[r2SCAN+rVV10] RbGaPo₂ in I4/mcm: E_above_hull = 0.0 meV atom⁻¹, cohesive energy per atom = 2.84 eV atom⁻¹, ρ = 6.64 g/cm3, formation enthalpy with spin-orbit coupling = -0.577 eV atom⁻¹
[DFT-r2SCAN] Pt₆Cu₅Au in Immm: density of electronic states at εF = 0.82 per eV per atom
[r2SCAN shifted to the HSE06 gap] PdAs₂O₆ in P3̄1m: zero-frequency electronic refractive index = 2.13, high-frequency relative permittivity = 4.52, refractive index n (λ = 589 nm) = 2.22, optical anisotropy Δn in the long-wavelength limit = 0.050, birefringence at 589 nm = 0.086, νd = 14
[r2SCAN+rVV10] C₁₆H₁₁NO₂ in P1̄: E_above_hull = 211 meV atom⁻¹, cohesive energy per atom = 5.41 eV atom⁻¹, ρ = 1.44 g/cm3
[DFT-r2SCAN] Ni₄Pt₅Ag in P4/mmm: unscreened intraband plasma energy = 6.16 eV, minimum unscreened ħω_p over polarizations = 4.69 eV, plasmonic figure of merit −ε′/ε″ at 633 nm = 0.69, αs (opaque sample) = 27 %, visible transmittance T_vis at a film thickness of 10 nm = 20 %, spectral extent of optical hyperbolicity = 0.00 eV
[DFT-r2SCAN] Hf4Ge2CN in P-3m1: occupation n_2p per C atom = 3.3, C 2p-band center vs. EF (occupied states) = -3.76 eV, occupation n_2p per N atom = 4.0, N 2p-band center vs. EF (occupied states) = -6.01 eV
[DFT-r2SCAN] TiCuSi2 in I4/mmm: interband imaginary permittivity ε″ at 0.5 eV = 34, interband imaginary permittivity ε″ at 0.75 eV = 30, interband imaginary permittivity ε″ at 1 eV = 28, interband imaginary permittivity ε″ at 1.25 eV = 33, interband imaginary permittivity ε″ at 1.5 eV = 37, interband imaginary permittivity ε″ at 2 eV = 24
[DFT-r2SCAN] HfCoSi in Pnma: mean Bader basin volume V_Bader of Hf = 13.2 Å^3, mean Bader basin volume V_Bader of Co = 13.7 Å^3, mean Bader basin volume V_Bader of Si = 16.2 Å^3
[DFT-r2SCAN] Ni₃PdCu in C2/m: cell volume per atom = 11.7 Å³/atom
[DFT-r2SCAN] LiGd₂AsS₂ in Immm: average electron effective mass = 0.39 m_0
[r2SCAN+rVV10] CsZnIn2Br5 in I4/mcm: Zn NQCC (absolute value) = 4.34 MHz, max. NQR freq. (Zn) = 1.30 MHz, electric field gradient Vzz at In = -3.49 ×10²¹ V/m², In-site field-gradient asymmetry parameter = 0.46, In NQCC (absolute value) = 65.2 MHz, max. NQR freq. (In) = 10.7 MHz
[r2SCAN+rVV10] C₁₀H₁₆N₆O₆ in P2₁/c: occupation n_2p per N atom = 2.8, occupied N 2p band centre relative to the VBM = -6.33 eV